[PBEsol] Ni3Sn in P63/mmc, As substituting for Sn, 1 in 6: substitutional energy = 0.35 eV